Simulation summary

gaseous AsCl2⁻, singlet, anion of: arsenic dichloride by ωB97X-D3(BJ) (remark: a ground state's spin is unsure) => Hirshfeld charge q(As) -0.32 e, Hirshfeld charge q(Cl) per atom -0.34 e
gaseous AsH3, name: arsine by ωB97X-D3(BJ) => Hirshfeld charge q(As) 0.05 e, Hirshfeld charge q(H) per atom -0.02 e
gaseous As(vinyl)⁻, doublet, anion of: vinylarsenic by ωB97X-D3(BJ) => Hirshfeld charge q(As) -0.56 e, net charge on the vinyl ligand from Hirshfeld population analysis -0.44 e, unpaired spin population on arsenic from Hirshfeld analysis 0.92, Hirshfeld ρ_spin(vinyl) 0.09
gaseous AsCl2(NEt2)⁻, doublet, anion of: dichloro(diethylamino)arsine by ωB97X-D3(BJ) => Hirshfeld charge q(As) 0.18 e, Hirshfeld charge q(Cl) per atom -0.46 e, Hirshfeld fragment charge q(NEt2) -0.25 e, unpaired spin population on arsenic from Hirshfeld analysis 0.75, spin population (Hirshfeld) of each chlorine atom 0.05, Hirshfeld spin population ρ_s(NEt₂) 0.16
gaseous AsPhCl2, name: dichloro(phenyl)arsine by ωB97X-D3(BJ) => Hirshfeld charge q(As) 0.31 e, Hirshfeld charge on the phenyl ligand -0.01 e, Hirshfeld charge q(Cl) per atom -0.15 e
gaseous AsO2, name: arsenic dioxide by ωB97X-D3(BJ) => Hirshfeld charge q(As) 0.61 e, Hirshfeld charge q(O) per atom -0.30 e, unpaired spin population on arsenic from Hirshfeld analysis 0.33, spin population (Hirshfeld) of each oxygen atom 0.33
gaseous AsCl2(SH)⁺, doublet, cation of: dichloro(sulfanyl)arsine by ωB97X-D3(BJ) => Hirshfeld charge q(As) 0.51 e, minimum Hirshfeld charge on a single Cl atom 0.09 e, maximum Cl partial atomic charge (Hirshfeld) 0.10 e, q_Hirshfeld(SH) 0.30 e, unpaired spin population on arsenic from Hirshfeld analysis 0.42, lowest Hirshfeld spin population among the chlorine atoms 0.13
gaseous AsO2I⁺, doublet, cation of: iododioxoarsenic by ωB97X-D3(BJ) => Hirshfeld charge q(As) 0.75 e, minimum Hirshfeld charge on a single O atom -0.20 e, maximum O partial atomic charge (Hirshfeld) 0.00 e, Hirshfeld charge q(I) 0.45 e, unpaired spin population on arsenic from Hirshfeld analysis 0.03, lowest Hirshfeld spin population among the oxygen atoms 0.01